First-principles data

phonons alone in r²SCAN, at 300 K run on YMgNiAl3 (Cmcm) finished: mean free path of conduction electrons at 300 K with the r2SCAN meta-GGA = 14.5 nm
phonons alone in r²SCAN, at 300 K run on trigonal Mg₄In₃N (P3̄m1, No. 164) finished: mean free path of conduction electrons at 300 K with the r2SCAN meta-GGA = 9.7 nm